{"compound": "monoclinic HfO2", "system": "H at an interstitial site neighboring a N-on-O substitution, q = -1, S = 1/2, 3-fold coordinated O site with a mean Hf–O distance of 2.08 Å, approximate C1 symmetry", "method": "r²SCAN on HSE06 geometries", "remark": "this charge is never the stable one", "summed spin population Σρ(H) [electrons]": 0.01, "summed spin population Σρ(Hf) [electrons]": 0.65, "summed spin population Σρ(N) [electrons]": 0.01, "summed spin population Σρ(O) [electrons]": 0.34}
{"compound": "clean Mo(110)", "system": "surface Mo atom (bonded to H and 10 Mo, and to 2 C of the adsorbate; 0.1 Å above the adsorbate-free surface's top heavy atom) beside the adsorbed product of the step Et* → CH2=CH2* + H* (earlier: Et is adsorbed alone), surface concentration Γ = 0.89 nm⁻²", "method": "r²SCAN on r²SCAN+rVV10 geometries", "remark": "the product may have lower forms", "Bader charge on Mo in the ground state [e]": 0.46, "Mo Bader charge (core-hole state, incl. hole charge) [e]": -0.01}
{"compound": "the gas-phase dissociative electron attachment e⁻ + BF3(PMe3) → BF3⁻ + PMe3", "method": "B2GP-PLYP-D3(BJ)//ωB97X-D3(BJ)", "remark": "not checked against measurements", "thermodynamic threshold (T = 0 K) [eV]": 1.27}
{"compound": "a-Si3N4 with an areal density of 4.3 per nm² for NH2 and 4.3 per nm² for NH", "system": "reaction N-H* + MoCl5 → N-MoCl4* + HCl at a full inhibitor layer of butylamine (bound by BuNH2 → C4H11N*; 1.7 per nm²), cell footprint 1.16 nm², gas pressure set to 10 Pa", "method": "transition-state theory on r²SCAN+rVV10", "remark": "not checked against measurements; an unconfirmed saddle; its edge-sharing tetrahedra may be unusually reactive; one patch of a glass that a learned potential made; the slab has a lower form; with estimated vibrations", "Ea(from adsorbed state, 400 °C) in the Arrhenius rate law [eV]": 0.70, "log10 of the attempt frequency for reaction from the adsorbed state in s⁻¹ at 400 °C": 13.2, "base-10 logarithm of the unimolecular rate constant from the adsorbed state in s⁻¹ at 400 °C": 8.0, "decadic logarithm of the reverse reaction rate constant, k in s⁻¹, at 400 °C": 11.5, "log10 of the reaction probability per surface collision at 400 °C": 0.0}
{"compound": "the reaction OSiO* → SiO* + O* on Ru(0001)", "method": "optB88-vdW//rev-vdW-DF2", "remark": "the same calculation in rev-vdW-DF2 missed its lab check", "activation barrier relative to the adsorbed reactant [eV]": 0.73}
{"compound": "gas-phase reaction HfCp2Me2 + NH3 → HfCpMe2(NH2) + CpH", "method": "PBE0-D3(BJ)", "remark": "not checked against measurements", "heat of reaction at 298 K (ΔH, negative if exothermic) [kJ/mol]": 89.0, "molar reaction entropy Δ_rS_m at 298 K and 1 bar [J/(mol K)]": 57}
{"compound": "Ti(OMe)4 adsorbed on bare NiSi(010), in the setting Pnma, whose b is the shortest axis", "system": "molecular adsorption, coverage 0.89 nm⁻²", "method": "vdW-DF2", "remark": "partly dissociated, with a bond stretched by over 18%; the thin slab distorts; the surface is metastable, as it has a lower form", "d_min(Ti_ads-Ni_surf) [angstrom]": 2.39}
{"compound": "ZnInGaO4", "space_group": "R3m", "system": "Sc-on-Zn substitution, ordered model, q = +1, n_def = 1×10²⁰ cm⁻³, T = 300 K, BTE-RTA without phonon-carrier scattering", "method": "PBEsol (partly with r²SCAN force constants) + T-matrix and Boltzmann transport", "remark": "the same calculation in r2SCAN missed its lab check on dopants that give free carriers; the defect's scattering is probably a little low; the real, disordered material conducts heat much less well", "phonon frequency f_50 at 50% of the accumulated κph [THz]": 1.6, "phonon mean free path at 50% cumulative thermal conductivity [nm]": 200}
{"compound": "*C2H5 + *O → *C2H4 + *OH on Ir(111)", "method": "rev-vdW-DF2", "remark": "not checked against measurements", "surface reaction energy ΔE, each adsorbate in its own cell [eV]": -0.06}
{"compound": "CoSi2", "space_group": "Fm-3m", "system": "Zn on Si's site", "method": "r²SCAN + defect scattering theory", "remark": "not checked against measurements", "residual resistivity per atomic percent in the dilute limit [μΩ cm per at.%]": 7.00}
{"compound": "ordered Hf0.5Zr0.5O2", "space_group": "Pc", "system": "native O interstitial neighboring a native O interstitial, ordered phase of the alloy, minimum-energy defect configuration at each q", "method": "HSE", "remark": "not checked against measurements", "hydrostatic strain-induced shift in formation energy for charge state q = 0 at ΔV/V = -1.5% [meV]": 256, "hydrostatic strain-induced shift in formation energy for charge state q = 0 at ΔV/V = +1.5% [meV]": -252, "change in defect formation energy at -2% biaxial strain in the (001) plane for charge state 0 [meV]": 210, "change in defect formation energy at +2% biaxial strain in the (001) plane for charge state 0 [meV]": -183, "formation energy relative to the unstrained crystal at -1% strain under [100] uniaxial stress, defect charge 0 [meV]": 62, "formation energy relative to the unstrained crystal at +1% strain under [100] uniaxial stress, defect charge 0 [meV]": -60}
{"compound": "a-Al2O3 with an OH site density of 7.2 sites/nm²", "system": "reaction C6H13S* + H* → HexSH at a full inhibitor layer of hexanethiol (bound by HexSH + OH* → C6H13S* + H2O; 4.5 per nm²), 1.11 nm² supercell", "method": "r²SCAN+rVV10", "remark": "this method missed its lab check on layers' densities and losses; one patch of a glass that a learned potential made; the slab has a lower form", "barrier height [eV]": 1.05, "energy of reaction to the adsorbed products [eV]": 0.30, "reaction energy to the separated products [eV]": 1.74, "energy cost of desorbing the volatile by-product [eV]": 1.44}